DFT-PBE run on orthorhombic TiVO₄(100) surface in Pmn2₁, #31, 7.3 Å slab (remark: doubtful: the gap is so narrow that the bands may be crossed or inverted) finished: theoretical energy gap = 0.02 eV
DFT-PBEsol run on Ti2CSi in Pmc21, (010) surface, 9.4 Å film finished: surface energy γ = 2.38 J m⁻²
DFT-PBEsol run on monoclinic NaCu₇O₄ in C2/m, #12, chlorine-for-oxygen substitution (4-fold site), 1 out of 8 (remark: doubtful: the moment doesn't fit the electron count, so bands are partly filled on this k-mesh) finished: net spin magnetization integrated over the cell = 0.619 μ_B, highest spin moment of any atom = 0.078 μ_B
PW91 run on B2 CoAl in Pm-3m finished: mean density of states in a window of roughly ±0.2 eV centred on EF = 0.445 states/eV per atom, avg. Fermi velocity vF = 3.070 10⁵ m/s
rev-vdW-DF2 run on monoclinic manganese phosphorus trisulfide in C2/m, #12, freestanding sheet, 1 monolayer (remark: not the ground state) finished: cleaving energy = 0.29 J m⁻²
DFT-PBE run on CoNiAl2 in P4/mmm, (110) surface, 6.1 Å film finished: surface energy γ = 1.79 J m⁻²
PET-OMAD-S (machine-learned potential) run on PbCdSe2 in R-3m finished: lowest q = 0 optical phonon frequency ν_opt (minus sign if imaginary) = 62.77 cm⁻¹
PET-MAD-S 1.6 (machine-learned potential) run on Ta2NbC3 in R32 finished: average volume per atom = 11.6 A^3/atom
DFT (LDA) run on rhombohedral Mg₂GeSiO₆ in R3, #146, neutral silicon-on-germanium antisite, supercell of 40 atoms finished: theoretical widest gap in the density of states around EF = 4.276 eV, theoretical energy of the lowest unoccupied state relative to the highest occupied state = 4.276 eV
WC run on cubic Li₂MgTl in Fm3̄m, #225 (remark: doubtful) finished: mean density of states in a window of roughly ±0.4 eV centred on EF = 0.309 states/eV per atom
DFT (LDA) run on monoclinic Mg₆S₂Se₃Te in Pm, #6 (remark: doubtful: it includes the strain energy of another functional's geometry) finished: ΔEf = -1.18 eV atom⁻¹
AM05 run on orthorhombic CoNi₂Si₆(001) surface in Immm, #71, 22.6 Å slab finished: vacuum work function = 4.77 eV